In4Se3S (space group P3m1), neutral H interstitial, 32-atom cell; rev-vdW-DF2; largest atomic shift in the host crystal: 0.465 angstrom
rhombohedral CaO4U, F_{i}^{0}, 24 atoms/cell; PBEsol; largest atomic shift in the host crystal: 0.211 angstrom
Cr2Mo3N5 (space group P-6m2, No. 187), C_{i}^{0}, 40 atoms/cell; r2SCAN; largest atomic shift in the host crystal: 0.593 angstrom
C5MoTiZr3 (space group Cm, No. 8), O_{i}^{0}, 30 atoms/cell; PBEsol; largest atomic shift in the host crystal: 0.301 angstrom
Hf2Se10TaZr2 (space group P-3m1, No. 164), Hf_{i}^{0}, 45 atoms/cell; r2SCAN+D3(BJ); largest atomic shift in the host crystal: 0.081 angstrom
La6RhSn2 (space group P31m, No. 157), Rh_{i}^{0}, 27 atoms/cell; r2SCAN; largest atomic shift in the host crystal: 1.376 angstrom
Al8P7As (space group Pm), neutral As interstitial, 32-atom cell; r2SCAN; largest atomic shift in the host crystal: 0.834 angstrom
MoSnTe4 (space group P-6m2, No. 187), H_{i}^{0}, 24 atoms/cell; r2SCAN+rVV10; largest atomic shift in the host crystal: 0.154 angstrom
Br6IK (space group P-1, No. 2), H_{i}^{0}, 24 atoms/cell; r2SCAN; largest atomic shift in the host crystal: 0.932 angstrom
InGa3Al3Sb7 (space group Imm2), neutral Ga interstitial, 28-atom cell; r2SCAN; largest atomic shift in the host crystal: 0.146 angstrom
Hf6IrSb2 (space group P31m, No. 157), Ir_{Hf}^{0} (14-fold site), 27 atoms/cell; r2SCAN; largest atomic shift in the host crystal: 0.212 angstrom
Mg2N2Sr (space group P4mm, No. 99), V_{Sr}^{0}, 30 atoms/cell; r2SCAN; largest atomic shift in the host crystal: 1.793 angstrom
Bi3CuHf2 (space group P-4m2, No. 115), Hf_{i}^{0}, 24 atoms/cell; r2SCAN; largest atomic shift in the host crystal: 2.350 angstrom
strontium hafnate (space group R-3c, No. 167), V_{O}^{0}, 30 atoms/cell; r2SCAN; largest atomic shift in the host crystal: 0.223 angstrom
BaAg2F8 (space group I422), neutral O interstitial, 33-atom cell; r2SCAN; largest atomic shift in the host crystal: 1.396 angstrom
Ta5NbAs3P3 (space group P3m1), neutral O interstitial, 36-atom cell; r2SCAN; largest atomic shift in the host crystal: 0.118 angstrom
SnGeSe3 (space group P21/c), neutral Sn interstitial, 40-atom cell; r2SCAN+rVV10; largest atomic shift in the host crystal: 0.775 angstrom
AuMg7 (space group Fm-3m, No. 225), N_{i}^{0}, 64 atoms/cell; r2SCAN (remark: doubtful: the cell's symmetry or starting geometry may have kept it from a lower structure); largest atomic shift in the host crystal: 1.412 angstrom
Sc2InHf2N5 (space group C2/m), neutral O interstitial, 30-atom cell; PBEsol; largest atomic shift in the host crystal: 0.411 angstrom
SrY2Ag2Al7 (space group C2/m), neutral Sr interstitial, 36-atom cell; r2SCAN; largest atomic shift in the host crystal: 1.270 angstrom
AlCTi2 (space group R-3m, No. 166), N_{i}^{0}, 28 atoms/cell; r2SCAN; largest atomic shift in the host crystal: 0.123 angstrom
NWZr (space group P4/nmm, No. 129), N_{i}^{0}, 24 atoms/cell; r2SCAN; largest atomic shift in the host crystal: 0.485 angstrom
CaMoO5Si (space group C2/c, No. 15), V_{O}^{0} (site 3 of 3), 32 atoms/cell; PBEsol; largest atomic shift in the host crystal: 0.343 angstrom
Nb5Mo4Al (space group P4/mmm), neutral C interstitial, 40-atom cell; r2SCAN; largest atomic shift in the host crystal: 0.444 angstrom